First-principles data

compound	space group	case	observed	functional	remark	surface energy per unit area [J/m^2]
(100)-oriented Zr5Ge3Te surface	P2_1/c, No. 14	-	-	r²SCAN	-	0.5
(010)-oriented Rb2GeBr4 surface	Pnma, No. 62	alt. termination	-	r²SCAN	may be polar	0.4
(001)-oriented TlRh2O4 surface	Pnma, No. 62	-	-	r²SCAN	-	0.6
(101)-oriented Th2RhCu2 surface	Cmcm, No. 63	-	-	GGA-PBEsol	-	1.4
(311)-oriented normal spinel MgAl2O4 surface	-	-	MgAl2O4 (spinel, Fd-3m): mean surface energy 1.8 J/m² (surface enthalpy, average over faces, derived indirectly, oxide melt solution calorimetry)	r²SCAN	may be polar	2.1
HfTa3Si2	Fmm2	(010) surface	-	r²SCAN	-	2.9
(104)-oriented Mn3FeCo4 surface	P4/mmm, No. 123	-	-	r²SCAN	-	2.5
Mg5SnV12O36	C2/m	(100) surface	-	r²SCAN	-	0.6
(010)-oriented Ta3NbNi2 surface	Cmmm, No. 65	spin-paired calculation	-	r²SCAN	-	2.9
(001)-oriented ZrIr surface	Pmma, No. 51	-	-	r²SCAN	-	1.7
(01-12)-oriented CaH3IO6 surface	R3, No. 146	-	-	r²SCAN+rVV10	-	0.6
(012)-oriented SrRhGa4 surface	Pmma, No. 51	-	-	r²SCAN	-	1.0
(01-12)-oriented In3Te2 surface	R-3m, No. 166	-	-	RPBE	-	0.1
(11-26)-oriented LiNbO3-type ZnTiO3 surface	-	-	-	r²SCAN	-	1.3
(001)-oriented NaTaPd6 surface	P4/mmm, No. 123	-	-	r²SCAN	-	1.1
(10-10)-oriented AcI3 surface	P6_3/m, No. 176	-	-	r²SCAN	-	0.1
(10-1)-oriented CaNd3Ru4O12 surface	Pm, No. 6	-	-	r²SCAN	-	1.6
(010)-oriented Cs2Ge2SiO7 surface	Cc, No. 9	-	-	r²SCAN+rVV10	-	0.4
Ga2Ti2O7	C2/c	(021) surface	-	r²SCAN	-	0.7
(105)-oriented SrRh2Ge2 surface	I4/mmm, No. 139	-	-	r²SCAN	-	1.1
(331)-oriented AgAsO3 surface	Fd-3m, No. 227	-	-	r²SCAN	-	0.8
(014)-oriented ZnGa5TiN7 surface	P1, No. 1	-	-	r²SCAN	may be polar	1.9
(01-12)-oriented TaNb4S4 surface	R3m, No. 160	-	-	r²SCAN	-	1.3
(210)-oriented BeSiP2 surface	Pna2_1, No. 33	-	-	r²SCAN+rVV10	-	1.3